Task: estimate the r2SCAN meta-GGA result for an O atom (bonded to 2 In and 2 Zn; 2.84 Å from the defect) at an O vacancy holding two H (charge +2; as one H on metal and a hydroxyl; the missing O was bonded to 1 In and 3 Zn; nearest metals Zn at 1.9 Å, In at 1.9 Å, Zn at 2.0 Å, Zn at 3.1 Å and Zn at 3.2 Å) in InGaZnO4 in a low-density amorphous state at 4.75 g/cm³ (remark: such values missed their lab check; a learned potential made the glass).
Answer: C_Q(¹⁷O) 2.04 MHz and EFG asymmetry parameter η 0.55